Simulation summary

* monoclinic BaPd2BiAs (space group P2_1/m): r2SCAN reflectance at a wavelength of 450 nm 28 %, reflectance at a wavelength of 550 nm 43 %, reflectance at a wavelength of 633 nm 54 %, reflectance at a wavelength of 650 nm 56 %
* monoclinic Ag6ZnGa5 (space group C2/m): r2SCAN bare intraband plasma frequency ħω_p 7.93 eV, smallest eigenvalue of the unscreened plasma frequency tensor 7.13 eV, lowest plasmon frequency 10.02 eV, quasi-static Q_LSPR (−ε_1/ε_2) at 633 nm 1.4, solar absorptance at zero transmittance 17 %, VLT (10 nm film) 21 %
* hexagonal Sc4PbC2S (space group P-6m2): r2SCAN bare intraband plasma frequency ħω_p 3.74 eV, smallest eigenvalue of the unscreened plasma frequency tensor 0.27 eV, lowest plasmon frequency 14.26 eV, interband absorption onset energy 0.70 eV, solar absorptance at zero transmittance 56 %, VLT (10 nm film) 34 %
* rhombohedral Sr3La3ScSe8 (space group R-3m): r²SCAN+rVV10 5d orbital population per La atom (occupied states) 2.0, 4f orbital population per La atom (occupied states) 0.2, normalized first moment of the occupied La 4f projected density of states about E_F -3.27 eV, 3d orbital population per Sc atom (occupied states) 1.6, 4p orbital population per Se atom (occupied states) 4.9, normalized first moment of the occupied Se 4p projected density of states about E_F -3.98 eV
* orthorhombic Cs2LiHSe (space group Amm2): r²SCAN+rVV10 energy separation between the two highest valence bands 0.00 eV
* monoclinic La3Au4Al7 (space group C2/m): r2SCAN D(E_F) with spin-orbit interaction 0.37 per eV per atom
* tetragonal Ba2CaAg3Sn4 (space group P-4m2): r2SCAN theoretical band gap 0.00 eV
* monoclinic ZnScMo3O8 (space group Cc): r²SCAN+U average Bader volume of Zn 10.9 Å3, average Bader volume of Sc 8.5 Å3, average Bader volume of Mo 11.2 Å3, average Bader volume of O 13.1 Å3